Formula	Symmetry	Case	Method	Remark	Electron affinity [eV]	experiment
H1 I1 O1 Pb1	-	2D sheet	vdW-DF-cx	-	3.18	-
Cu2CdSiSe3Te	Cm	(010) surface, 4.1 Å film	HSEsol	-	3.72	-
NaAuO$_{2}$ (sodium aurate)	Cmcm	(100) slab, thickness t = 3.6 Å	LDA	-	3.68	-
Cr1 P1 S3 Te1	-	Zn substituting for Cr in a sheet, 1 of 6 replaced	r²SCAN	-	5.73	-
CoAlCl$_{6}$ (cobalt aluminum chloride)	-	Ge substituting for Co in a sheet, 1 of 4 replaced	HSE06	doubtful	6.64	-
Bi2Sb4Se4Te5	Cm	sheet, 1 layer	HISS	doubtful	4.45	-
InSb (indium antimonide)	P4$_{2}$/mnm	(100) slab, thickness t = 11.9 Å	LDA	-	4.48	InSb (zincblende, F-43m): electron affinity = 4.59 eV (298 K)
Y$_{2}$ScAlO$_{6}$ (yttrium scandium aluminum oxide)	P2$_{1}$/c	(010) slab, thickness t = 11.1 Å	r²SCAN	-	2.21	-
Br2 Cd1 Cl2 Rb2	I4/mmm	(100) slab, thickness t = 10.4 Å	PBEsol	-	3.22	-
As1 Ba2 Hg1 Sb1	P2$_{1}$/m	(010) slab, thickness t = 9.4 Å	PBEsol	-	3.06	-
Al1 As1 Ga1 N1	Pmn2$_{1}$	(100) slab, thickness t = 3.5 Å	mBEEF	-	3.52	-
Cu2 S3 Si1	Cmc2$_{1}$	(110) slab, thickness t = 16.3 Å	EV93	-	3.35	-